Compound & Space group & Method & Result \\
\hline
Tl2SeCl6 & Fm-3m & r2SCAN+SOC & spin-splitting energy ΔE (VB) 0.00 meV; valence-band spin-splitting strength αv 0.00 eV Å; CB spin splitting 0.00 meV; coefficient α of the linear-in-k spin splitting in the conduction band 0.00 eV Å \\
Rh2NbZr6 & C2/m & DFT (r2SCAN) & g(EF) 0.81 per eV per atom \\
Nb3TeI6Br & P3m1 & r2SCAN+rVV10 & minimum niobium–tellurium bond distance d_min 2.70 Å; minimum niobium–iodine bond distance d_min 2.75 Å; minimum niobium–bromine bond distance d_min 2.93 Å \\
Ag2Y2Si3 & Cmcm & DFT (r2SCAN) & G-modulus 61.6 GPa; Young's modulus 154 GPa; transverse contraction ratio 0.25; D_calc 5.91 g/cm3; bulk modulus of elasticity 103 GPa; universal anisotropy index A^U 0.16 \\
perovskite RhEuO3 & - & DFT (r2SCAN) & EFG Vzz (Rh) 2.17 ×10²¹ V/m²; (Vxx − Vyy)/Vzz at the Rh site 0.43 \\
Cu2RhZr & I4/mmm & DFT (r2SCAN) & 400–700 nm absorption cross section per volume of a sphere in water in the small-particle limit 6.7 μm²/μm³; 700–1350 nm absorption cross section per volume of a sphere in water in the small-particle limit 4.5 μm²/μm³ \\
Ir2TiCaSi & I-4m2 & DFT (r2SCAN) & avg. Bader charge (Ca) 1.41 e; avg. Bader charge (Ti) 1.47 e; avg. Bader charge (Ir) -1.78 e; avg. Bader charge (Si) 0.70 e \\
Pt5SrGe3 & Cmcm & DFT (r2SCAN) & Sr 4d projected DOS at the Fermi level (states/eV per Sr atom) 0.24; Pt 5d projected DOS at the Fermi level (states/eV per Pt atom) 0.29; Ge 4s projected DOS at the Fermi level (states/eV per Ge atom) 0.056; Ge 4p projected DOS at the Fermi level (states/eV per Ge atom) 0.33 \\